DFT results

| Crystal | System | Method | Remark | Transition level ε(1+/0) measured from the VBM [eV] | Transition level ε(1+/0) measured down from the CBM [eV] | Transition level ε(0/1-) measured from the VBM [eV] | Transition level ε(0/1-) measured down from the CBM [eV] |
|---|---|---|---|---|---|---|---|
| monoclinic HfO2 | N(i) | r2SCAN with HSE06 band edges | a lower state may be missing; a charge may not be stable; the host's gap may be too narrow | 2.33 | 3.35 | 2.50 | 3.18 |